Simulation summary

Calculations on the reaction O-H* + HfCpCl3 → O-HfCl3* + CpH (HfCpCl3 = trichloro(cyclopentadienyl)hafnium) at a full inhibitor layer of acetylacetone (enol) (bound by Hacac + OH* → C5H7O2* + H2O; 3.3 per nm²), less one molecule per cell, on amorphous HfO2 with 6.7 OH per nm² (1.19 nm² cell) with ωB97M-V//r2SCAN+rVV10 (remark: not checked against measurements; one patch of a glass that a learned potential made) yield an apparent barrier (transition state vs. separated reactants) of 0.95 eV, an energy barrier with respect to the adsorbed state of 1.54 eV, a TS energy on the inhibited surface relative to that on the uninhibited surface, each at its best site of 2.09 eV, a reaction energy from the separated reactants to the adsorbed products of -0.02 eV and a reaction energy between isolated reactants and isolated products of -1.60 eV.